Computed values

According to DD-PBE0 on HSE06 geometries, Si_Al–H_i in theta-alumina (charge +1, spin 1/2, on the Al site with 4 O at a mean 1.77 Å, about C1 symmetry, nucleus: O with 1 Si at 1.70 Å and 3 Al at 2.01 to 2.13 Å, 2.15 Å from the atom with the most spin) (remark: this charge is never the stable one) has a ¹⁷O A_iso of -38.4 MHz, an anisotropic ¹⁷O hyperfine coupling constant b (A∥ = a + 2b) of -8.10 MHz, a ¹⁷O quadrupole coupling constant of -3.64 MHz and a Voronoi spin population of the atom of 0.046 electrons.
According to transition-state theory on r²SCAN+rVV10, isolated Ru(ads) at step B (triangular microfacet) of Au(111) (remark: this method missed its lab check on barriers; the adatom is metastable, as it's lower once it enters or rearranges the surface) has a single-path rate of terrace migration by hopping at 25 °C of 2.8e+10 s⁻¹ and a single-path rate of terrace migration by hopping at 100 °C of 6.8e+10 s⁻¹.
At the G0W0@ωB97X-D3(BJ)//ωB97X-D3(BJ) level, gaseous Ga(O)Me (name: methyloxogallium) (remark: not checked against measurements) shows an EB of occupied level 2 (numbered from the HOMO, degenerate levels grouped) of 11.0 eV, an EB of occupied level 3 (numbered from the HOMO, degenerate levels grouped) of 14.1 eV, an EB of occupied level 4 (numbered from the HOMO, degenerate levels grouped) of 15.6 eV, an EB of occupied level 5 (numbered from the HOMO, degenerate levels grouped) of 23.6 eV, an EB of occupied level 6 (numbered from the HOMO, degenerate levels grouped) of 25.0 eV and an EB of occupied level 7 (numbered from the HOMO, degenerate levels grouped) of 27.0 eV.
At the DD-r²SCAN level, Al_Si–V_N in sinoite (disilicon dinitride oxide) (in its lowest form at each charge) (remark: the pair may not be bound; its two charges lie on unlike sites or axes; not checked against measurements) shows a (2-/-) double acceptor level above the valence band of 5.83 eV, a rate of change with pressure of ET − EV for the (-1/-2) level of 32 meV/GPa and a pressure coefficient of EC − ε(-1/-2) of 31 meV/GPa.
According to PBEsol (partly with r²SCAN force constants) + T-matrix, the La_Ga defect in α-gallium oxide (neutral, La relaxed off the site) (remark: not checked against measurements; the change in the bonds probably reaches beyond the atoms calculated) has a lowest-lying phonon scattering resonance frequency, phase-shift derived, sharp or broad of 2.6 THz.
According to r²SCAN+rVV10, the ligand transfer F* + TiCl4 → Cl* + TiFCl3, which hands Cl to a top Sc atom (originally bonded to 5 F; already with 1 Cl in place of as many F) on 5-fold site on the ScF3(100) surface (1.62 nm² cell) (remark: not checked against measurements) has an adsorption energy E_ads prior to reaction, with negative values for exothermic adsorption of -1.26 eV.
According to PBEsol, tetragonal (P42/nmc) HfO2:Ho with Ho at a cation-site fraction of 12.5% and compensating V_O at an O-site fraction of 3.12% (stress-free, one quasi-random Hf28Ho4O62 cell) (remark: the same calculation in r2SCAN+rVV10 missed its lab check; the tetragonal cell is distorted, and is tetragonal only on average) has an energy relative to the polar o-phase (Pca2_1) of -8.2 meV per formula unit.
At the PBEsol on HSE06 geometries level, B_C–B_C in 3C-silicon carbide (3C polytype, charge -1, spin 1/2, about C2v symmetry, nucleus: Si with 4 C at 1.88 to 1.89 Å, 4.79 Å from the atom with the most spin, mean of 2 alike) (remark: the isotropic part lacks core polarization) shows an isotropic ²⁹Si hyperfine parameter A_iso of -4.49 MHz and an anisotropic ²⁹Si hyperfine constant b (A∥ = a + 2b) of -1.60 MHz.
At the LC-ωPBE-D3(BJ)/SMD//B3LYP-D4 level, the aqueous cleavage of the Si-C bond of Si(CH2SiH3)F2-CH2SiH3 (a cluster model of SiC or SiCO) by HF (3 further explicit waters, etchant at 1 mol/L, associative path) (remark: this method missed its lab check) shows a relative Gibbs energy of the post-reaction complex (25 °C, separated reactants as zero) of -51.6 kJ mol⁻¹.
According to r²SCAN+rVV10//rev-vdW-DF2, the reaction Al(CH3CH(CH2)CH3)2Cl* → Al(CH3CH(CH2)CH3)Cl* + CH3CH(CH2)CH3* on Al-terminated D023-ZrAl3(110) (remark: the same calculation in rev-vdW-DF2 missed its lab check; no saddle, as the path falls straight to the products; the top lies below the separated reactants or products) has a forward barrier on the proposed reaction coordinate, measured from the adsorbed reactant of -0.05 eV and an Ea,app along the proposed path (gas-phase reactant as reference) of -1.82 eV.
At the r²SCAN+rVV10 on rev-vdW-DF2 geometries level, an ordered monolayer of the thiol C7H8S (R-SH → RS* + ½ H2, R = benzyl) on unfunctionalized RuAl(110) (remark: not checked against measurements; r2SCAN+rVV10's magnetism here may be an artefact; a small difference, which magnifies errors; at one density or more, a ring has leant over, and binds through its carbons) shows a differential reaction energy per molecule from 3.19 to 3.99 molecules/nm² (negative = favorable) of -1.6 eV.
According to r²SCAN on HSE06 geometries, the Co_Ti defect in rutile titanium dioxide in P4_2/mnm, tetragonal (charge +2, spin 3/2, about Cs symmetry, nucleus: O with 3 Ti at 1.93 to 2.01 Å, 2.78 Å from the atom with the most spin) (remark: a lower, rearranged state exists; in a test radical the isotropic part was over 25% off the all-electron value) has a ¹⁷O A_iso of -3.58 MHz and an anisotropic ¹⁷O hyperfine coupling constant b (A∥ = a + 2b) of 1.46 MHz.